Computed values

Formula  Space group  Case  Method  Remark  Result
Fm-3m NbN(100) on Ia-3 In2O3(100)  -  -  r2SCAN+rVV10  this method failed a lab check: work of separation  interface separation energy 1.54 J/m^2
AuInSnSe3  Cmcm  -  r2SCAN+rVV10  -  electric field gradient V_zz at Au -35.9 ×10²¹ V/m²; η of the EFG at Au 0.10; absolute value of eQV_zz/h at the gold nucleus 475 MHz; highest ν_NQR(Au) 238 MHz
Pd8AuAs2  C2/m  -  DFT-r2SCAN  -  electric field gradient V_zz at Au 1.93 ×10²¹ V/m²; η of the EFG at Au 0.77; absolute value of eQV_zz/h at the gold nucleus 25.6 MHz; highest ν_NQR(Au) 14.0 MHz
NiAs-type BaO  P63/mmc  interstitial O  r2SCAN with HSE06 band edges  -  classical electron capture barrier for charge state -1 0.15 eV; vertical emission energy for radiative electron capture by the -1 state 0.92 eV
carbon oxysulfide  R3m  -  r2SCAN+rVV10 and r2SCAN  -  electron polaron effective mass 3.2 m_e
SrSc2S4  Pnma  Mn replacing Sc, Wyckoff position 4c at (0.08, 0.25, 0.9), growth conditions giving the defect its lowest formation energy  r2SCAN with HSE06 band edges  -  formation energy E_f of the defect with charge +1 for a Fermi level at the top of the valence band -0.21 eV; formation energy E_f of the defect with charge 0 for a Fermi level at the top of the valence band 0.54 eV
rhombohedral LAO  -  Al vacancy defect complexed with F replacing O  DFT-r2SCAN  the host may rearrange around F_O–v_Al(+2); the host may rearrange around F_O–v_Al(+1); a level of F_O–v_Al may be missing  trap level E_t − E_v (2+/1+) -0.03 eV
K3Ir2O6  R-3  -  DFT-r2SCAN  -  T_C 39 K; magnetic transition temperature (MFA) 220 K; θ_CW -259 K; magnon bandwidth W 93 meV
NiGeS3  C2/m  electrons as charge carriers  HSE06+SOC  -  300 K Seebeck coefficient when doped to 1e+18 carriers per cubic centimeter -534 uV/K; 300 K Seebeck coefficient when doped to 1e+19 carriers per cubic centimeter -337 uV/K; 300 K Seebeck coefficient when doped to 1e+20 carriers per cubic centimeter -158 uV/K; 300 K Seebeck coefficient when doped to 1e+21 carriers per cubic centimeter -74 uV/K
stannite CZGSe  I-42m  Zn antisite on the Ge site  DFT-HSE06  further charges may be stable  zero-phonon line (ZPL) for electron capture at q = -1 0.50 eV; relaxation energy for electron capture in charge state -1 0.09 eV; vertical emission energy for radiative electron capture by the -1 state 0.41 eV; emission bandwidth at room temperature for electron capture by a center of charge -1 0.16 eV
RuO(SO4)  C2/c  -  r2SCAN shifted to the HSE06 gap  -  real refractive index (589 nm) 3.62
Ag2BeGeS4  I-4  -  DFT-r2SCAN  -  1D u_rms(Ag) at 298 K 0.156 angstrom; 1D u_rms(Be) at 298 K 0.108 angstrom; 1D u_rms(Ge) at 298 K 0.091 angstrom; 1D u_rms(S) at 298 K 0.105 angstrom
KBi2CuS4  Cmc2_1  Tb replacing Bi, 4a site at (0, 0.35, 0.21)  DD-RSH-CAM  4f levels left out  trap level E_t − E_v (1+/0) 0.66 eV; trap depth E_c − E_t (1+/0) 0.97 eV
KAuSe2  P4/mbm  holes  HSE06+SOC  -  peak τ-scaled power factor σS²/τ at room temperature under the constraint abs(S) ≥ 100 μV K⁻¹ 8.1 ×10¹⁰ W/(m K² s)
amorphous Al0.9Er0.1O1.5–InAlAs2 interface  -  -  DFT-r2SCAN  a learned potential made the glass; this method failed its lab check  insulator density 3.736 g/cm3; electronic contribution to the insulator's dielectric constant 2.818
RbMo(SO4)2  P-3  300 K  r2SCAN+U  -  grain-interior phonon thermal conductivity parallel to a at 100 nm grain size 1.6 W/(m·K); b-axis lattice thermal conductivity of a single 100 nm grain 1.6 W/(m·K)
AgFeO2  C2/c  -  r2SCAN+SOC  -  μ_orb of Fe (spins ∥ [1 0 0.53]) 0.019 Bohr magnetons; Fe orbital moment for magnetization along the b axis 0.016 Bohr magnetons
Rb5LiO2Te  P4/mmm  Te antisite on the O site  r2SCAN+rVV10 with HSE06 band edges  -  trap level E_t − E_v (1+/0) 0.51 eV
Ni9Rh2Cu  P4/mmm  -  r2SCAN+SOC  -  anisotropy constant K -0.69 MJ/m³; magnetic anisotropy ΔE -0.053 meV per magnetic atom
Hf2IrGa  P21/m  193Ir Mössbauer spectrum  DFT-r2SCAN  -  QS(Ir) 3.57 mm/s; electric field gradient V_zz at Ir 23.0 ×10²¹ V/m²; η of the EFG at Ir 0.23
Li2PaSnSe4  P2/m  -  DFT-r2SCAN  -  Se 4p electron count per atom (filled states) 4.7; mean energy of the filled selenium 4p states measured from the valence band edge -3.11 eV
Sc5Au2Sb  I4/mcm  Mössbauer signal from 197Au nuclei  DFT-r2SCAN  -  QS(Au) 2.53 mm/s; electric field gradient V_zz at Au 20.8 ×10²¹ V/m²; η of the EFG at Au 0.98
BiTiSbO6  P312  300 K  DFT-r2SCAN  -  κ_L along a 1.8 W/(m·K); lattice thermal conductivity along [010] 1.8 W/(m·K); c-axis lattice thermal conductivity 1.8 W/(m·K)
α-quartz germania  -  Y replacing Ge complexed with Y replacing Ge  DFT-HSE06  -  metastable trap level E_t − E_v (0/1-) 3.40 eV; metastable trap depth E_c − E_t (0/1-) 2.16 eV
samarium oxysulfide  P-3m1  -  DFT-r2SCAN  -  energy above the convex hull 0.0 meV per atom
In5S5Br  Pmn2_1  -  r2SCAN+SOC  -  thermoelectric power of the undoped crystal parallel to the a axis at 600 K -427 uV/K; intrinsic S_bb(600 K) -561 uV/K; thermopower S (undoped, c direction, 600 K) 210 uV/K
orthorhombic EuCoO3  -  -  r2SCAN+U  -  mean Bader charge on europium atoms 2.08 e; mean Bader charge on cobalt atoms 1.55 e; mean Bader charge on oxygen atoms -1.21 e
KAgHfTe2Se  P21/m  Hf vacancy  DFT-HSE06  further charges may be stable  trap level E_t − E_v (0/3-) 0.39 eV; trap depth E_c − E_t (0/3-) 0.23 eV
Ti3Rh2Pt2  C2/m  -  DFT-r2SCAN  -  electric field gradient V_zz at Pt -8.61 ×10²¹ V/m²; η of the EFG at Pt 0.88
MnNi2Al5  I4/mmm  -  r2SCAN+SOC  -  anisotropy constant K -0.011 MJ/m³; magnetic anisotropy ΔE -0.0071 meV per magnetic atom
La6SiP4  Cmcm  -  r2SCAN+rVV10  -  energy above the convex hull 2 meV per atom; Fermi-level density of states 0.32 per eV per atom; band-structure Sommerfeld coefficient γ_band 8.4 mJ/(mol K²)
Ti5Mn4Ga  P4/mmm  -  r2SCAN+SOC  -  anisotropy constant K -0.028 MJ/m³; magnetic anisotropy ΔE -0.012 meV per magnetic atom